Simulation summary

When atomic Cl adsorbed on Si-terminated IrSi(011) (axes b < a < c) precovered with 2.5 CH2CHCH2 per nm² (1.57 nm² cell) is calculated with rev-vdW-DF2, the nearest surface Si distance from adsorbate Cl is 2.12 Å.